crystal	symmetry	theory	result
K₂InCrF₆	Pmmn	r2SCAN+U	net magnetization 0.19 T
SrUBr₆	C2/c	r2SCAN+rVV10	net magnetization 0.077 T
Sc₃NbO	Pm3̄m	r²SCAN	net magnetization 0.14 T; spin polarization ratio at the Fermi level -45 %
Ca₂MnRuO₆	P2₁/m	r2SCAN+U	net magnetization 0.10 T; spin polarization ratio at the Fermi level 100 %
Pd₂PtAu	R3m	r²SCAN	net magnetization 0.16 T; spin polarization ratio at the Fermi level -35 %
ordered Zr₀.₅Ti₀.₅Zn₂	F4̄3m	r²SCAN	net magnetization 0.31 T; spin polarization ratio at the Fermi level 21 %
SrLa₂Y	R3m	r²SCAN	net magnetization 0.037 T; spin polarization ratio at the Fermi level 1 %
VNi₁₄Zn	P4/mmm	r²SCAN	net magnetization 0.48 T; spin polarization ratio at the Fermi level -71 %